First-principles data

crystal	functional	remark	result
pseudomorphic Ru on bare TiN(100)	RPBE	the same calculation in r2SCAN+rVV10 missed its lab check on wetting	ΔE per atom for adding monolayer 1 from unstrained bulk metal (< 0 for wetting) 1.58 eV; energy cost per atom of growing monolayer 2 from strain-free bulk metal 0.00 eV; energy cost per atom of growing monolayer 3 from strain-free bulk metal 0.47 eV; change in surface energy on adding the first monolayer, relative to the bulk metal 2.84 J/m²; Eb per atom at 1 ML vs. free atoms (positive = bound) 4.40 eV
Pd on W(100) in pseudomorphic registry	r2SCAN+rVV10	this method missed its lab check on wetting; the slab's magnetism may be an artefact; this method wrongly makes the bulk metal magnetic	ΔE per atom for adding monolayer 1 from unstrained bulk metal (< 0 for wetting) -1.17 eV; energy cost per atom of growing monolayer 2 from strain-free bulk metal -0.32 eV; energy cost per atom of growing monolayer 3 from strain-free bulk metal 0.25 eV; change in surface energy on adding the first monolayer, relative to the bulk metal -1.87 J/m²
Ni on W(100) in pseudomorphic registry	rev-vdW-DF2	the same calculation in r2SCAN+rVV10 missed its lab check on wetting	ΔE per atom for adding monolayer 1 from unstrained bulk metal (< 0 for wetting) -0.81 eV; energy cost per atom of growing monolayer 2 from strain-free bulk metal -0.18 eV; energy cost per atom of growing monolayer 3 from strain-free bulk metal 0.43 eV; change in surface energy on adding the first monolayer, relative to the bulk metal -1.29 J/m²; burial energy per atom of the first monolayer, below the substrate's top layer 1.13 eV
pseudomorphic Au on bare ZrN(100)	RPBE	the same calculation in r2SCAN+rVV10 missed its lab check on wetting	ΔE per atom for adding monolayer 1 from unstrained bulk metal (< 0 for wetting) 0.14 eV; energy cost per atom of growing monolayer 2 from strain-free bulk metal 0.35 eV; energy cost per atom of growing monolayer 3 from strain-free bulk metal -0.04 eV; change in surface energy on adding the first monolayer, relative to the bulk metal 0.21 J/m²; Eb per atom at 1 ML vs. free atoms (positive = bound) 2.32 eV